Computed values

the reaction Ir(CH2CHCH2)* → Ir(CH2CHCH)* + H* on Ir(211)
functional: harmonic transition-state theory on rev-vdW-DF2
remark: this method missed its lab check on barriers
log10 of the forward rate constant in s⁻¹ at 200 °C: 9.0
log10 of the forward rate constant in s⁻¹ at 300 °C: 9.7
log10 of the forward rate constant in s⁻¹ at 400 °C: 10.2
300 °C reverse rate constant per site at unit coverages, log10(k/s⁻¹): 5.8